r2SCAN+U gives RbNiAsF<sub>6</sub> (space group P3) a conduction-band density-of-states effective mass of 12 m_0, a conduction band effective density of states N<sub>c</sub> at 300 K of 1.1e+21 cm⁻³, an energy difference from the first conduction band to the next with the same spin of 0.08 eV, a separation between the spin-up and spin-down conduction band minima of 0.79 eV, a hole effective mass m<sub>h</sub>* of 13 m_0 and a hole density-of-states effective mass of 13 m_0. r²SCAN predicts that Y<sub>6</sub>In<sub>2</sub>C (space group Fm-3m) has a reflectivity for light of wavelength 450 nm of 45 %, a reflectivity for light of wavelength 550 nm of 42 %, a reflectivity for light of wavelength 633 nm of 52 % and a reflectivity for light of wavelength 650 nm of 52 %. r²SCAN predicts that LaAu<sub>5</sub>Ga<sub>3</sub> (space group Cmcm) has a N_5d(E<sub>F</sub>) of La in states/(eV·La atom) of 0.60, a N_4f(E<sub>F</sub>) of La in states/(eV·La atom) of 0.10, a N_5d(E<sub>F</sub>) of Au in states/(eV·Au atom) of 0.079, a N_4s(E<sub>F</sub>) of Ga in states/(eV·Ga atom) of 0.073 and a N_4p(E<sub>F</sub>) of Ga in states/(eV·Ga atom) of 0.37. r²SCAN gives HfNiRhAu (space group Pmmm) a color coordinate L* of 82, a redness (a*) of 0.00, a CIE b* of 0.00 and a chroma (C*<sub>ab</sub>) of 1. r²SCAN gives Sc<sub>6</sub>Sb<sub>2</sub>As<sub>3</sub>Te (space group C2/m) a bare Drude plasma energy of 3.13 eV, an unscreened plasma energy (minimum over polarisation directions) of 2.89 eV, an energy of the lowest plasmon mode of 16.62 eV, a fraction of incident sunlight absorbed by an opaque specimen of 59 %, a luminous transmittance of a 10 nm thick film of 36 % and an energy width ΔE of the hyperbolic window of 0.00 eV. r²SCAN gives SrPd<sub>2</sub>Au<sub>3</sub> (space group P6/mmm) a formation enthalpy of -0.5 eV atom⁻¹. r2SCAN+rVV10 shifted to the HSE06 gap gives Cs<sub>3</sub>YAc<sub>2</sub>S<sub>6</sub> (space group C2/m) a direct absorption edge (α = 1 μm⁻¹) of 3.58 eV, a calculated absorption onset energy minus bandgap of 0.16 eV, a direct absorption edge (α = 10 μm⁻¹) of 3.85 eV, a 589 nm absorption coefficient due to k-conserving transitions of 0.00 per μm and a photovoltaic efficiency limit of a 0.5 μm film from direct optical transitions of 0.9 %. r²SCAN predicts that Na<sub>4</sub>Mn<sub>3</sub>TiSe<sub>8</sub> (space group R-3m) has a cell volume per atom of 22 Å³/atom. r²SCAN gives Gd<sub>3</sub>YAu<sub>4</sub> (space group Pmm2) a Gd 5d electron count per atom (filled states) of 2.2, a normalized first moment of the occupied Gd 5d projected density of states about E<sub>F</sub> of -2.42 eV, a Gd 4f electron count per atom (filled states) of 7.1, a normalized first moment of the occupied Gd 4f projected density of states about E<sub>F</sub> of -5.71 eV, an Y 4d electron count per atom (filled states) of 2.1 and a normalized first moment of the occupied Y 4d projected density of states about E<sub>F</sub> of -2.37 eV. r²SCAN gives Ti<sub>4</sub>RuS<sub>8</sub> (space group C2/m) a modulus of elasticity in shear of 58.4 GPa, a Young's modulus (Y) of 143 GPa, a ν of 0.22, a theoretical density of 3.99 g/cm³, an incompressibility K of 85.0 GPa and a universal anisotropy index A^U of 0.09. r²SCAN gives NpPt<sub>5</sub>Si (space group P4/mmm) a formation enthalpy of -0.8 eV atom⁻¹. r²SCAN predicts that TaV<sub>6</sub>Mo<sub>5</sub> (space group Cmmm) has a V–Mo nearest-neighbor distance of 2.61 angstrom and a Ta–V nearest-neighbor distance of 2.69 angstrom.